Simulation summary

According to r2SCAN, hexagonal Pd1 Sb3 Zr5 (P6_3/mcm, no. 193) has a mass density of 8.08 g/cm3, a decomposition energy (negative if stable) of -18 meV per atom, an energy of cohesion of 5.30 eV/atom and a Fermi-level density of states of 0.60 per eV per atom. According to r2SCAN, CuGe2N3 (Cmc21) has a mass density of 6.19 g/cm3 and an energy of cohesion of 4.36 eV/atom. At the r²SCAN+D4 level, orthorhombic Ac3 N2 (Fddd, no. 70) shows a mass density of 9.34 g/cm3, a decomposition energy (negative if stable) of 56 meV per atom and a Fermi-level density of states of 0.50 per eV per atom. At the r²SCAN+U level, O3-NaCrO2 (R-3m) shows a mass density of 4.37 g/cm3 and a decomposition energy (negative if stable) of -162 meV per atom. At the r2SCAN level, HfTiIr (Imma) shows a mass density of 13.50 g/cm3, a decomposition energy (negative if stable) of -31 meV per atom, an energy of cohesion of 6.90 eV/atom and a Fermi-level density of states of 0.67 per eV per atom. According to r2SCAN, monoclinic Ag2 Hg1 S1 Sn1 Te3 (Cm, no. 8) has a mass density of 6.29 g/cm3, a decomposition energy (negative if stable) of 27 meV per atom and an energy of cohesion of 2.59 eV/atom. At the r2SCAN level, rhombohedral N1 O1 Zr6 (R32, no. 155) shows a mass density of 6.61 g/cm3, a decomposition energy (negative if stable) of 6 meV per atom, an energy of cohesion of 6.50 eV/atom and a Fermi-level density of states of 0.72 per eV per atom. At the r2SCAN level, rhombohedral Mg1 N1 Zr2 (R-3m, no. 166) shows a mass density of 5.08 g/cm3, a decomposition energy (negative if stable) of 62 meV per atom, an energy of cohesion of 5.44 eV/atom and a Fermi-level density of states of 0.67 per eV per atom. According to r2SCAN, monoclinic Co4 Ni1 Zr5 (C2/m, no. 12) has a mass density of 7.60 g/cm3, a decomposition energy (negative if stable) of 81 meV per atom, an energy of cohesion of 5.47 eV/atom and a Fermi-level density of states of 0.68 per eV per atom. According to r2SCAN, hexagonal Ba3 N3 Re1 (P6_3/m, no. 176) has a mass density of 6.37 g/cm3, an energy of cohesion of 4.81 eV/atom and a Fermi-level density of states of 0.587 per eV per atom. According to r2SCAN, orthorhombic Nb2 O4 Sr1 (Pbcm, no. 57) has a mass density of 5.95 g/cm3, a decomposition energy (negative if stable) of 22 meV per atom and an energy of cohesion of 6.59 eV/atom. At the r2SCAN level, orthorhombic Ga1 La1 Ni1 (Pnma, no. 62) shows a mass density of 7.56 g/cm3, a decomposition energy (negative if stable) of 41 meV per atom, an energy of cohesion of 4.38 eV/atom and a Fermi-level density of states of 0.62 per eV per atom. At the r2SCAN level, tetragonal Co4 Ga3 V1 (I4/mmm, no. 139) shows a mass density of 8.77 g/cm3, a decomposition energy (negative if stable) of 5 meV per atom, an energy of cohesion of 4.26 eV/atom and a Fermi-level density of states of 0.48 per eV per atom. At the r²SCAN+U level, orthorhombic As3 Ga1 O6 (Cmc2_1, no. 36) shows a mass density of 4.18 g/cm3 and a decomposition energy (negative if stable) of 197 meV per atom. According to r2SCAN, monoclinic Ga1 K3 Se3 (P2_1/c, no. 14) has a mass density of 3.21 g/cm3, a decomposition energy (negative if stable) of -19 meV per atom and an energy of cohesion of 3.13 eV/atom. At the r2SCAN level, rhombohedral F48 Ir7 Mg8 Sc1 (R-3, no. 148) shows a mass density of 5.14 g/cm3, a decomposition energy (negative if stable) of 7 meV per atom, an energy of cohesion of 4.35 eV/atom and a Fermi-level density of states of 0.33 per eV per atom. At the r2SCAN level, rhombohedral B2 Ba3 Pt7 (R-3m, no. 166) shows a mass density of 13.44 g/cm3, a decomposition energy (negative if stable) of -6 meV per atom, an energy of cohesion of 5.60 eV/atom and a Fermi-level density of states of 0.21 per eV per atom. At the r2SCAN level, orthorhombic Ge4 Hf3 Ni4 (Immm, no. 71) shows a mass density of 10.91 g/cm3, a decomposition energy (negative if stable) of 17 meV per atom, an energy of cohesion of 5.52 eV/atom and a Fermi-level density of states of 0.30 per eV per atom. According to r²SCAN+rVV10, orthorhombic Al1 Cd1 Sb1 Se1 (Pca2_1, no. 29) has a mass density of 4.96 g/cm3, a decomposition energy (negative if stable) of 12 meV per atom and an energy of cohesion of 3.13 eV/atom. At the r²SCAN+rVV10 level, tetragonal Ag6 Si2 Sr1 (P4/mmm, no. 123) shows a mass density of 7.82 g/cm3, a decomposition energy (negative if stable) of 28 meV per atom, an energy of cohesion of 3.55 eV/atom and a Fermi-level density of states of 0.27 per eV per atom. According to r²SCAN+rVV10, trigonal H1 Hf1 N2 Zr2 (P-3m1, no. 164) has a mass density of 9.13 g/cm3, a decomposition energy (negative if stable) of 62 meV per atom, an energy of cohesion of 6.61 eV/atom and a Fermi-level density of states of 0.48 per eV per atom. At the HSEsol level, monoclinic Ca15 Sb16 Sr8 Zn1 (Cm, no. 8) shows a mass density of 3.94 g/cm3 and a decomposition energy (negative if stable) of 18 meV per atom. At the r2SCAN level, orthorhombic Ba1 Pd2 Zn2 (Fddd, no. 70) shows a mass density of 7.13 g/cm3, a decomposition energy (negative if stable) of 34 meV per atom, an energy of cohesion of 3.19 eV/atom and a Fermi-level density of states of 0.39 per eV per atom. At the r2SCAN level, rhombohedral P1 S1 Zr2 (R3m, no. 160) shows a mass density of 5.53 g/cm3, a decomposition energy (negative if stable) of 100 meV per atom, an energy of cohesion of 6.04 eV/atom and a Fermi-level density of states of 0.68 per eV per atom. At the r²SCAN+rVV10 level, trigonal Ge1 La1 O6 Sb1 (P312, no. 149) shows a mass density of 6.02 g/cm3, a decomposition energy (negative if stable) of -32 meV per atom and an energy of cohesion of 5.55 eV/atom. At the r2SCAN level, cubic Ga1 Ir1 Nb6 (Pm-3, no. 200) shows a mass density of 9.94 g/cm3, a decomposition energy (negative if stable) of 6 meV per atom, an energy of cohesion of 6.43 eV/atom and a Fermi-level density of states of 0.83 per eV per atom. At the r²SCAN+rVV10 level, cubic Be1 Se4 Zn3 (P-43m, no. 215) shows a mass density of 5.15 g/cm3, a decomposition energy (negative if stable) of 16 meV per atom and an energy of cohesion of 3.31 eV/atom. According to r²SCAN+rVV10, monoclinic ordered SnTe0.25Se0.75 (Pm, no. 6) has a mass density of 6.10 g/cm3, a decomposition energy (negative if stable) of 14 meV per atom and an energy of cohesion of 3.47 eV/atom. At the r2SCAN level, rhombohedral Ga1 Se3 Y4 (R-3m, no. 166) (spin-paired calculation) shows a mass density of 5.63 g/cm3 and a Fermi-level density of states of 0.406 per eV per atom. According to r²SCAN+rVV10, Ge7IrTe16 (I-4) has a mass density of 5.89 g/cm3, an energy of cohesion of 3.15 eV/atom and a Fermi-level density of states of 0.268 per eV per atom. At the r2SCAN level, CaTiO3 (P63/mmc) shows a mass density of 3.82 g/cm3, a decomposition energy (negative if stable) of 116 meV per atom and an energy of cohesion of 6.38 eV/atom. In the lab, CaTiO3 (Pnma) shows a density of 4.1 g/cm³ (293 K). At the r²SCAN+rVV10 level, Ba5O4 (I4/m) shows a mass density of 5.80 g/cm3, a decomposition energy (negative if stable) of 62 meV per atom, an energy of cohesion of 4.96 eV/atom and a Fermi-level density of states of 0.31 per eV per atom.